HfZrTi2NbN5 [Imm2] by MACE-MPA-0 (machine-learned potential) => shear modulus (Hill average) 119.4 GPa, Young's modulus (Hill average) 310.9 GPa, highest zone-centre vibration of the computed cell 543.0 cm⁻¹, energy of mixing from HfTi3NbN5 and HfZr3NbN5 in the Imm2 structure 19.75 meV/atom, Poisson's ratio (Hill average) 0.302, longitudinal speed of sound in a polycrystal 7.241 km/s